Simulation summary

Ca2Pd6P (calcium palladium phosphide) (Fm-3m, No. 225) by PBEsol => magnetization M 0.0 μB/atom
BiSnSe3 (bismuth tin selenide) (P2_1/m, No. 11) by r2SCAN+rVV10 => magnetization M 0.0 μB/atom